{"formula": "α-cristobalite SiO2(101) with 4.9 single silanols per nm²", "case": "band of the Si-O stretch of OH bonded to Si (mixed with the motion of the slab's own bonds; one mode per cell) at the reacting site after the step Mo(CO)6 → Mo(CO)5* + CO, 1.6 nm² cell", "xc": "rev-vdW-DF2", "remark": "the product may have lower forms", "mean length of the bonds involved in the stretch [angstrom]": 1.632}
{"formula": "NH2/H-terminated Si(100)-(2×1) (one of each per dimer, all NH2 on the same side of the dimer row)", "case": "band of the Si-N stretch of NH bonded to Mo and Si (mixed with the Mo-N stretch of NH bonded to Mo and Si; motion of the slab's own bonds; one mode per cell) at the reacting site after the step N-H* + MoO2Cl2 → N-MoO2Cl* + HCl, A_cell = 1.2 nm²", "xc": "r2SCAN+rVV10", "remark": "the product may have lower forms", "mean length of the bonds involved in the stretch [angstrom]": 1.772, "Cartesian interatomic force constant along the bond [eV/Å²]": 14.6, "participation of the named motion in the band [%]": 28}